Calculated properties

crystal; space group; case; theory; remark; result; expt.
Sc3MnAl3Si2; P31m; Ge substituting for Si, 1 in 6; r2SCAN meta-GGA; "not the ground state; doubtful: the cells may differ in a second way, such as a distortion that only some of them made, so their differences needn't come from the stated change"; substitution energy -0.2 eV; -
TaNi2P2; P-3m1, trigonal; (10-11) slab, 13.8 Å slab; GGA-PBEsol; -; work function φ 4.6 eV; -
La2PTe; R3m, rhombohedral; neutral P-site vacancy, 28-atom supercell, referenced to the pure elements; HSE06 hybrid DFT; doubtful: it includes the strain energy of another functional's geometry; E_form 4.3 eV; -
La3Ga2Ge4; C2/m, monoclinic; -; r²SCAN+SOC; -; DOS within ~0.2 eV of E_F 0.387 states/eV per atom; -
Ca5Sn2Sb; Fmmm, orthorhombic; In dopant on a Sn site, substituted fraction x = 1/8; DFT-LDA; -; DOS within ~0.4 eV of E_F 0.405 states/eV per atom; -
Zr4CN3; P4/mmm, tetragonal; (110) slab, 11.5 Å slab; HSE06 hybrid DFT; doubtful: it includes the strain energy of another functional's geometry; E_surf 1.6 J m⁻²; -
ordered Hf0.5Zr0.5S1.5Se0.5; C2/m, monoclinic; ultrathin sheet, layer count 2; HSEsol; -; m_e* 0.39 m0; -
Y8CoCu3S4; Cm, monoclinic; -; MACE-MPA-0 (machine-learned potential); -; "modulus of rigidity (Hill average) 40.26 GPa; Hill Young's modulus E_H 103.2 GPa; highest Gamma-point phonon wavenumber of the calculated cell 267.9 cm⁻¹; enthalpy of mixing ΔH_mix from the Cmcm end members Y2CuS and Y2CoS 3.352 meV/atom; Poisson's ratio (Voigt–Reuss–Hill average) 0.282; polycrystalline longitudinal sound velocity 5.028 km s⁻¹"; -
KTiF2Cl2; P4/mmm, tetragonal; Ba dopant on a K site, substituted fraction x = 1/4; r2SCAN meta-GGA; -; "lattice parameter along the a axis 3.937 Å; cell length c 8.314 Å; mean dopant-site bond length (CN = 8) 3.185 Å; lattice volume change on a per-atom basis 1.999 %"; -
Hf3SnN2; P63/mmc; neutral N vacancy, 36-atom cell; HSE06 hybrid DFT; -; DOS within ~0.4 eV of E_F 0.251 states/eV per atom; -
HfCoSi; I4/mmm, tetragonal; (100) slab, 9.2 Å slab; r2SCAN meta-GGA; -; "mean distance to the closest neighbouring atom 2.414 Å; extent of the slab's atomic coordinates along the surface normal 7.590 Å; shortest interatomic distance 2.279 Å"; -
Au3Ag2In; P-6m2, hexagonal; -; GGA-PBEsol; without LO-TO splitting; highest Γ-point phonon frequency 165 cm⁻¹; -
ordered Mg0.4Cd0.6S0.8Te0.2; R3m, rhombohedral; neutral Mg interstitial, 40-atom supercell, referenced to the pure elements; rMS-RPBEl; doubtful: it includes the strain energy of another functional's geometry; E_form 2.6 eV; -
Y4ScS4; I4/m; (110) surface, 11.9 Å film; r²SCAN+SOC; -; work function φ 2.6 eV; -
Y2ZnAl; Fm-3m, cubic; neutral Al-site vacancy, 32-atom supercell, referenced to the pure elements; HSE06 hybrid DFT; doubtful: it includes the strain energy of another functional's geometry; E_form 2.1 eV; -
Cr2B; I4/mcm; (101) surface, 6.5 Å film; HSE06 hybrid DFT; -; calculated E_gap 0.0 eV; bulk Cr2B (tetragonal, I4/mcm): band gap 0 eV (metallic, no gap)
ordered Cd0.75Hg0.25S0.75Se0.25; Cm, monoclinic; Ga dopant on a Hg site, substituted fraction x = 1/4; EV93; -; "calculated max. energy gap near E_F 0.910 eV; calculated highest occupied to lowest unoccupied eigenvalue gap 0.000 eV"; -
CaInB2O6; R-3, rhombohedral; C dopant on a B site, substituted fraction x = 1/8; r²SCAN+SOC; -; DOS within ~0.4 eV of E_F 0.389 states/eV per atom; -
cubic magnesium peroxide; -; Te dopant on a Mg site, substituted fraction x = 1/16; r2SCAN meta-GGA; -; "total spin moment m_s of the cell 2 μ_B; maximum site-projected spin moment 0.185 μ_B"; -
A-type Y2O3; P-3m1; (10-11) surface, 5.5 Å film; HSE06 hybrid DFT; -; conduction band minimum below the vacuum level 1.4 eV; Y2O3 (Ia-3): electron affinity 1.84 eV
LaGa2Al4; Cmmm, orthorhombic; (100) slab, 10.6 Å slab; GGA-PBEsol; -; E_surf 1.0 J m⁻²; -
NbPt6Ni2; C2/m; -; WC; -; DOS within ~0.2 eV of E_F 0.988 states/eV per atom; -
WC-type niobium mononitride; P-6m2, hexagonal; -; PBEsol+DMFT; -; "highest long-lived on-site d-electron moment in the paramagnetic (PM) phase 0.038 μ_B; largest instantaneous d-shell magnetic moment 1.567 μ_B"; -
Cu2SiGeO6; Pmm2; -; r²SCAN+D3(BJ); -; "density 4.631 g/cm3; mean distance to the closest neighbouring atom 1.743 Å; lattice parameter along the a axis 2.912 Å; length of lattice vector b 8.467 Å; cell length c 4.710 Å; mean separation ⟨d⟩ between silicon and its 4 closest neighbors 1.651 Å"; -